rev-vdW-DF2 predicts that Sn2WMoS8 (P3m1, No. 156) (-1% uniaxial strain along [1-100]) has an a-axis length of 3.361 angstrom, a shortest Mo–X distance (X in the first shell) of 2.453 angstrom and a longest Mo–neighbour distance in the first coordination sphere of 2.467 angstrom.